The V_O-V_In associate in c-In₂O₃ (In site with 6 O ligands, mean bond length 2.19 Å, net spin moment 2 μB when the charge is +3 and 1 μB when it is +2) was studied in r²SCAN (remark: the same atoms are lower as another defect; one charge would lose its carrier to a band; from an extrapolated curve; such barriers missed their lab check, and real ones can be far lower), where its electron capture barrier Eb (classical, CCD, initial charge state q = +3) equals 0.45 eV and its Marcus barrier height for electron trapping at the defect with charge +3 equals 0.73 eV.
Within DD-r2SCAN, Ir on Ga's site in zinc-blende GaAs (F-43m) (net spin 0 μB at charge +2 and 1 μB at charge +1) (remark: from an extrapolated curve; such barriers missed their lab check, and real ones can be far lower) is found to have an electron capture barrier Eb (classical, CCD, initial charge state q = +2) of 1.85 eV.
Within HSE06, Feᵢ in monoclinic HfO₂ (P2₁/c, No. 14) (overall spin moment 2 μB when the defect charge is 0, 1 μB when it is -1) (remark: such barriers missed their lab check, and real ones can be far lower) is found to have an electron capture barrier Eb (classical, CCD, initial charge state q = 0) of 0.04 eV and a Marcus barrier height for electron trapping at the defect with charge 0 of 0.03 eV.
The N_Si-C_Si associate in diamond cubic Si (overall spin moment 1 μB when the defect charge is 0, 0 μB when it is -1) was studied in HSE06 (remark: from an extrapolated curve; such barriers missed their lab check, and real ones can be far lower), where its classical hole trapping barrier from configuration-coordinate potential energy curves, defect charge -1 before capture equals 0.69 eV.
Within r²SCAN, Si_Al in α-Al₂O₃ (R-3c, No. 167) (net spin moment: 1 μB for charge 0, 0 μB for charge -1, metastable defect configuration for charge -1) (remark: one charge is never the lowest (negative U); such barriers missed their lab check, and real ones can be far lower) is found to have an electron capture barrier Eb (classical, CCD, initial charge state q = 0) of 0.08 eV and a Marcus barrier height for electron trapping at the defect with charge 0 of 0.08 eV.
Al on Si's site next to a vacancy of Si in 4H-SiC (P63mc) (on the hexagonal site of Si and the quasi-cubic site of Si, net spin 2 μB at charge -1 and 3 μB at charge -2) was studied in r²SCAN (remark: the same atoms are lower as another defect; the spin is unsure; may be a broken-symmetry spin state; the pair isn't bound at some charges; such barriers missed their lab check, and real ones can be far lower), where its electron capture barrier Eb (classical, CCD, initial charge state q = -1) equals 1.37 eV, its Marcus barrier height for electron trapping at the defect with charge -1 equals 1.39 eV, its classical hole trapping barrier from configuration-coordinate potential energy curves, defect charge -2 before capture equals 1.55 eV and its hole capture barrier from Marcus theory (initial charge state -2) equals 1.37 eV.
Within HISS, the C_Si-C_Si associate in beta-N₄Si₃ (net spin moment: 0 μB for charge 0, 1 μB for charge -1, metastable defect configuration for charge -1) (remark: one charge is never the lowest (negative U); the pair isn't bound at some charges; such barriers missed their lab check, and real ones can be far lower) is found to have an electron capture barrier Eb (classical, CCD, initial charge state q = 0) of 1.34 eV, a Marcus barrier height for electron trapping at the defect with charge 0 of 0.47 eV and a classical hole trapping barrier from configuration-coordinate potential energy curves, defect charge -1 before capture of 1.69 eV.
F_O in monoclinic O₂Zr (P2₁/c, No. 14) (O site with 3 Zr ligands, mean bond length 2.09 Å, net spin moment 0 μB when the charge is +1 and 1 μB when it is 0) was studied in HSE06 (remark: from an extrapolated curve; such barriers missed their lab check, and real ones can be far lower), where its electron capture barrier Eb (classical, CCD, initial charge state q = +1) equals 0.07 eV and its Marcus barrier height for electron trapping at the defect with charge +1 equals 0.10 eV.